Calculated properties

Nb5Mo [P4/mmm] by DFT (r2SCAN) -> density of states N(E) averaged over approximately EF ± 0.2 eV 1.134 states/eV per atom
Mg4ScRh5 [P4/mmm], (110) surface, 4.4 Å film by DFT (LDA) -> density of states N(E) averaged over approximately EF ± 0.2 eV 1.143 states/eV per atom
barium ruthenium iridium arsenide (BaRuIrAs₂), slab cut parallel to the (100) plane, approximately 8 Å thick, with Co on the outermost Ru sites by DFT (r2SCAN) -> density of states N(E) averaged over approximately EF ± 0.2 eV 0.327 states/eV per atom, electron spin polarization in an energy window around EF -16.69 %, maximum local spin moment 1.235 μ_B
intermetallic Mn₃Au₄(110) surface [I4/mmm], film 4.7 angstroms in thickness by DFT-PBEsol (remark: not the ground state) -> density of states N(E) averaged over approximately EF ± 0.2 eV 0.628 states/eV per atom, electron spin polarization in an energy window around EF -41.65 %, maximum local spin moment 4.091 μ_B
intermetallic BaPb₃(0001) surface [R3̄m], film 22.6 angstroms in thickness by DFT (r2SCAN) -> density of states N(E) averaged over approximately EF ± 0.2 eV 0.455 states/eV per atom
vanadium molybdenum silicide (VMoSi), slab cut parallel to the (101̄0) plane, ca. 12 Å thick, in the ordered crystal's own setting by hybrid DFT (HSE06) -> density of states N(E) averaged over approximately EF ± 0.2 eV 0.495 states/eV per atom
intermetallic Pd₈In [I4/mmm] by hybrid DFT (HSE06) -> density of states N(E) averaged over approximately EF ± 0.2 eV 0.796 states/eV per atom
TaZr₂Se₅Te [Cm], free-standing 2D crystal, 2 monolayers by optPBE-vdW -> density of states N(E) averaged over approximately EF ± 0.2 eV 0.407 states/eV per atom
intermetallic Sc₄RhGa₃, slab cut parallel to the (110) plane, approximately 9 Å thick, with Sn on the outermost Ga sites by DFT (r2SCAN) -> density of states N(E) averaged over approximately EF ± 0.2 eV 0.785 states/eV per atom
intermetallic Y₂IrNi(010) surface [P2₁/m], film 8.1 angstroms in thickness by hybrid DFT (HSE06) -> density of states N(E) averaged over approximately EF ± 0.2 eV 0.509 states/eV per atom
intermetallic Cr₃Rh₄ [I4/mmm] by rMS-RPBEl -> density of states N(E) averaged over approximately EF ± 0.2 eV 0.932 states/eV per atom
intermetallic Ru₂Co(112̄0) surface [P6̄m2], film 7.9 angstroms in thickness by r2SCAN+rVV10 -> density of states N(E) averaged over approximately EF ± 0.2 eV 1.049 states/eV per atom, electron spin polarization in an energy window around EF -3.85 %, maximum local spin moment 2.114 μ_B